Calculated properties

With r2SCAN+rVV10, we obtain for In4 Mg2 S5 Se3 (Cm) a volume per atom of 23 Å³ per atom.
Calculations on bismuth telluride (Bi₄Te) (P-3m1) with DFT (PBEsol) yield a computed band gap of 0.0 eV.
With r2SCAN, quasi-harmonic to first order, we obtain for F1 Na5 O16 Si4 Tb4 (I-4) a mean linear thermal expansion coefficient at room temperature from r2SCAN of 10.1 ×10⁻⁶ K⁻¹, a r²SCAN mean coefficient of linear thermal expansion (CLTE) between 300 and 1000 K of 11.4 ×10⁻⁶ K⁻¹, an average Grüneisen parameter at room temperature (r2SCAN) of 1.37 and a thermal pressure coefficient αK_T at room temperature calculated with r²SCAN of 3.46 MPa/K.
Calculations on the (331) surface of C15 ZrCr₂ (nonmagnetic calculation) with DFT (PBEsol) yield a surface energy σ of 3.0 J/m².
Calculations on HoPt7Ge2 (I4/mmm) with r2SCAN meta-GGA yield a r2SCAN-calculated λ × mean-squared phonon energy of 38 meV² and an ω_log of 11.7 meV.
Calculations on lanthanum copper oxide (La₂Cu₂O₅) (Pnma) (temperature: 300) with r2SCAN+U yield a four-phonon scattering fraction for heat-carrying modes at room temperature from the Boltzmann transport equation with r2SCAN+U of 7.5 % and a thermal-conductivity-weighted median phonon mean free path Λ_50 at room temperature (Boltzmann transport, r2SCAN with Hubbard U) of 20.9 nm.
With r2SCAN+rVV10, we obtain for calcium tin telluride (Ca₃SnTe₄) (R-3m) (elements: Ca and Sn) a lowest Ca–Sn antisite pair formation energy of -0.12 eV.
Calculations on cesium strontium iodide (CsSrI₃) (Cmcm) with r2SCAN meta-GGA yield an interband spacing to the next-higher band at the electron band edge of 0.33 eV, a minimum splitting between the top two valence bands near the VBM of 0.00 eV, a hole effective mass in the lightest direction of 2.01 mₑ, a m_h* along the heaviest direction of 3.51 mₑ, an abs(E_v↑ − E_v↓) of 0.00 eV and a splitting between the top two valence bands at the VBM of 0.04 eV.